Calculated properties

GW (G0W0@PBE) predicts that antifluorite Mg<sub>2</sub>Ge in Fm-3m has a calculated E<sub>g</sub>^dir of 1.798 eV. Experimentally, Mg2Ge (Fm-3m) has a smallest direct gap of 1.64 eV (antifluorite, E0 transition at k = 0, tentative assignment, electroreflectance).

DFT-PBEsol predicts that W<sub>7</sub>Hf<sub>2</sub> in P-3m1 (-2% biaxial strain in the (0001) plane) has a N(E) within ~0.2 eV of E<sub>F</sub> of 0.580 states/eV per atom, a strain-induced change in total energy of 16.64 meV/atom and a mean biaxial stress (tension positive) of -7.693 GPa.

DFT-PBEsol gives TiZr<sub>2</sub>Ge in Cmcm a V/N of 18.4 Å^3/atom.

DFT-PBEsol gives NaNi2AlSe4 in I-42m a N(E) within ~0.2 eV of E<sub>F</sub> of 0.373 states/eV per atom, a modulus of rigidity (Hill average) of 14.91 GPa, a Hill Young's modulus E<sub>H</sub> of 41.04 GPa, an elastic stiffness c11 of 115.0 GPa, an elastic stiffness c12 of 80.42 GPa and an elastic stiffness c13 of 45.18 GPa.

DFT-r2SCAN gives Au<sub>2</sub>Sr<sub>4</sub>O in P2<sub>1</sub>/m a V/N of 31.9 Å^3/atom.

PBEsol+DMFT gives MnGa2Al6 in P-62m (-1% uniaxial strain along [0001]) a largest long-lived d-shell local moment in the paramagnetic state of 0.288 μ_B, a largest instantaneous d-shell magnetic moment of 1.841 μ_B and a quasiparticle mass renormalization of 1.133.

DFT-r2SCAN gives LaAuS2 in Pnnm a V/N of 25.7 Å^3/atom.

LDA (VWN) predicts that zinc-blende CdS in F-43m (+2.25% shear strain between [110] and [001]) has a m<sub>h</sub>* (harmonic average over directions) of 0.263 m_e. In experiments on unstrained CdS (P63mc), the hole mass is 0.8 m_e (density-of-states).